formula, system, method, remark, result
"freestanding (101)-oriented Hf0.5Zr0.5O2 thin film 8 cation layers thick, cut from the ferroelectric orthorhombic Pca2_1 phase", "+3% in-plane biaxial strain, no adsorbates, polar axis along [001], Hf and Zr on alternating planes", r2SCAN+rVV10, not checked against measurements; it may have no barrier to the lower form; only metastable, cation sublattice layer spacing L7–L8 (L1 at the positive face of the polarization P) 1.611 angstrom
a free-standing (011) film of 8 cation layers cut from polar orthorhombic (Pca21) ZrO2, "polar axis c, with 1 × (O added as a peroxide) on each face per 38 Å² cell, faces named by its polarization as cut", r2SCAN+rVV10, "not checked against measurements; the film left that phase as it relaxed, and what it became depends on the search", cation sublattice layer spacing L7–L8 (L1 at the positive face of the polarization P) 1.158 angstrom
freestanding (011)-oriented monoclinic HfO2 (P21/c) thin film with a thickness of 8 cation layers, "37 Å² surface cell, 3 NH3 added to each of the top and bottom faces", r2SCAN+rVV10, not checked against measurements; sensitive to the arrangement of H, "d_7,8 (cation layers numbered from the higher-E_vac surface) 1.484 angstrom"